DFT results

compound & space group & system & functional & remark & result \\
\hline
monoclinic hafnium oxide & P2$_1$/c & Cu at an interstitial site adjacent to O-site N & hybrid DFT (HSE06) & the host may rearrange around N_O–Cu_i(-2) & metastable transition level above valence band (-1/-2) 4.93 eV; metastable transition level below conduction band (-1/-2) 0.75 eV \\
ordered Hf$_{0.5}$Zr$_{0.5}$O$_2$ & Pc & Hf-site Ta, alloy with ordered site occupancy & hybrid DFT (HSE06) & some electrons of Ta_Hf(-3) may be the host's own & metastable transition level above valence band (-2/-3) 5.06 eV; metastable transition level below conduction band (-2/-3) 0.53 eV \\
monoclinic zirconia & P2$_1$/c & Zr-site Si adjacent to Zr-site Mg & hybrid DFT (HSE06) & the host may rearrange around Mg_Zr–Si_Zr(0) & metastable transition level above valence band (0/-1) 1.87 eV; metastable transition level below conduction band (0/-1) 3.34 eV \\
beta-gallium oxide & - & O vacancy defect adjacent to O-site C & hybrid DFT (HSE06) & - & metastable transition level above valence band (0/-1) 3.88 eV; metastable transition level below conduction band (0/-1) 0.30 eV; metastable transition level above valence band (-1/-2) 3.58 eV; metastable transition level below conduction band (-1/-2) 0.60 eV \\